Calculated properties

* single F-for-O substitution in an amorphous oxide with cation composition In:Ga:Zn = 1:3:6, where the removed O had bonds to Ga (1.85 Å), Zn (1.96 and 2.05 Å) and In (2.63 Å): HISS (remark: a learned potential made the glass; not checked against measurements; one site in one model) Fermi level, counted upwards from the conduction band minimum, at which the ion takes two electrons and parts into a neutral O vacancy and a distant ion (charge +1) 0.11 eV
* hexagonal wurtzite ZnO(0001) surface hydroxylated with 5.6 bridge-bonded OH per nm², reaction OH* + MeOH → OMe* + H2O (surface group's replacement), 1.08 nm² surface cell: r²SCAN+rVV10 (remark: the polar slab has an unscreened field; the product isn't quite the equation's) Zn–O distance for the bond formed in the reaction, in the product 1.91 Å
* polar o-ZrO2 with 12.5% of the cations replaced by Gd and 3.12% of the O sites left vacant as compensation, film constrained in plane to the (001) net of the polar phase, biaxially strained by -2%, own lowest-energy orientation, alloy modeled by one Zr28Gd4O62 SQS: LDA (remark: not checked against measurements) total energy referenced to the monoclinic film -11.5 meV per formula unit
* reaction Ru(PhEt)(chd)* → Ru(cyclo[C(CHCH3)CHCHCHCHCH])(chd)* + H* on Ru(10-11), PhEt: ethylbenzene, chd: 1,3-cyclohexadiene: RPBE//rev-vdW-DF2 (remark: an adsorbed state has a lower form, perhaps behind a barrier) activation energy from the adsorbed reactant 0.86 eV
* ordered Mg0.5Zn0.5O (space group Pmc21, No. 26), Ag interstitial (Ag_{i}), alloy with an ordered atomic arrangement: r²SCAN r_min(Ag–O), charge state q = +2 2.00 Å, r_min(Ag–O), charge state q = +1 2.15 Å
* ordered Hf0.5Zr0.5O2 (space group P21, No. 4), Pt dopant on a Hf site (PtHf), ordered compound, μi set to the pure elements: HSE06 (remark: a hybrid suits this metal reservoir poorly; not checked against measurements) ΔEf(q = -2) with the Fermi energy at the VBM 16.50 eV, ΔEf(q = -4) with the Fermi energy at the VBM 24.72 eV
* ScF3 (100) facet at its site of sixfold coordination, ligand transfer F* + SiCl2(CH3)2 → Cl* + SiFCl(CH3)2, which hands Cl to a top Sc atom (originally bonded to 6 F), 1.62 nm² surface cell: r²SCAN+rVV10 (remark: not checked against measurements) ΔE_ads before reaction (negative if bound) -0.98 eV
* amorphous MgSiO3, one triplet O2 molecule: transition-state theory on rev-vdW-DF2 on r²SCAN+rVV10 geometries (remark: not checked against measurements; a learned potential made the glass; the search can miss sites where the gas takes an electron or reacts; uncertain by an order of magnitude or more; a real film may be far more permeable; in some cells a lower path may be missing, or counted from a lower form of the glass, or the gas is partly an ion, which semilocal DFT favours) decadic logarithm of the gas permeability coefficient in mol/(m s Pa), low-concentration limit, 25 °C, median of 5 model cells -63.2, decadic logarithm of the gas permeability coefficient in mol/(m s Pa), low-concentration limit, 200 °C, median of 5 model cells -45.6, decadic logarithm of the gas permeability coefficient in mol/(m s Pa), low-concentration limit, 400 °C, median of 5 model cells -36.6, decadic logarithm of the gas permeability coefficient in mol/(m s Pa), low-concentration limit, 900 °C, median of 5 model cells -27.5
* parallel-stacked bilayer MoS2 along the AbA BcB → AbA CaC sliding path, strain: +2% biaxial, stacking order: bottom → top, anions: uppercase: optB86b-vdW (remark: not checked against measurements; this method probably binds layers somewhat too strongly) interlayer adhesion energy 24.80 meV/Å^2, E_barrier for interlayer sliding 16.75 meV per unit cell, sliding barrier per area ΔE/A 1.860 meV/Å^2
* initially clean Al(100) after adsorption of 3.1 I atoms per nm², reaction 1/2 I2(g) → I(surface), 1.27 nm² surface cell: rev-vdW-DF2//r²SCAN+rVV10 (remark: r2SCAN+rVV10 missed its lab check; a rebuilt layer, which a real surface needn't reach) cumulative average reaction energy up to this coverage, starting from zero -1.42 eV, average reaction energy from 0.8 per nm² to this coverage -1.45 eV
* supported Fe_6 cluster on bare NiAl(110), no reaction with the surface: RPBE (remark: the same calculation in r2SCAN+rVV10 missed its lab check) energy of the heaped or upright form relative to the flat-lying form -0.33 eV
* a-InGaZnO (In:Ga:Zn = 2:3:1), Ga atom (bonded to 6 O; 2.51 Å from the defect) at interstitial H (charge -1; as a hydroxyl; nearest metals Ga at 2.4 Å, Ga at 2.5 Å, In at 2.6 Å, Ga at 2.7 Å and In at 2.9 Å): LAK on r²SCAN geometries (remark: such values missed their lab check; a learned potential made the glass; it may ionize in a larger cell; metals trap two of the electrons, and in HSE06 such forms are almost never as stable as charge +1) ⁷¹Ga quadrupole coupling constant (C_Q) 14.3 MHz
* otherwise clean GaN(10-10) with one In placed in the nearest top site of like kind that is not bonded to the site, reaction NH3(g) + CH3* → NH2* + CH4(g) (exchange with a surface group; the molecule's H atom bonds to the surface group's C atom, and the rest of the molecule stays on the surface) at a surface Ga atom, neighbouring N capped by H, 1.32 nm² simulation cell: rev-vdW-DF2//r²SCAN+rVV10 (remark: not checked against measurements) adsorption energy of the reactant before it reacts (negative values mean binding) -1.50 eV, reaction energy from separated reactants to separated products -0.91 eV, energy of reaction from isolated reactants to adsorbed products, before any product desorbs -1.11 eV, desorption energy of the gaseous product 0.20 eV
* Ge, pair made of N on a lattice site and a single vacancy (NGe–VGe), at the measured lattice, charge -3, C3v symmetry, local vibrational mode: the only one, 2-fold degenerate: r²SCAN proportion of the vibrational mode's kinetic energy localised on the nitrogen of the defect 0.92, squared amplitude of the normalized mass-weighted eigenvector on a Ge atom 1.96 Å from the defect N, largest of 3 such values 0.03, squared amplitude of the normalized mass-weighted eigenvector on a Ge atom 1.96 Å from the defect N, 2nd largest of 3 such values 0.03, squared amplitude of the normalised mass-weighted eigenvector on a Ge atom 1.96 Å from the defect N, 3rd largest of 3 such values 0.03
* an extra Sb atom in amorphous W4N, relaxed from the largest voids, mean over sites: RPBE on r²SCAN geometries (remark: the same calculation in r2SCAN missed its lab check; a learned potential made the glass; single hops understate the barrier to diffusion) minimum single-hop barrier 1.83 eV, E_sol(TS) of the lowest-barrier hop, ref. bulk Sb 3.68 eV
* NbAl3 intermetallic (space group I4/mmm, No. 139), D0_22, uniaxial-stress compression along [100], lateral stresses relaxed to zero: r²SCAN transverse strain along [010] at 0.8% compressive strain 0.3 %, transverse strain along [010] at 2% compressive strain 0.7 %, transverse strain along [010] at 4% compressive strain 1.5 %, transverse strain along [010] at 6% compressive strain 2.4 %, transverse strain along [010] at 8% compressive strain 3.3 %, transverse strain along [010] at 10% compressive strain 4.5 %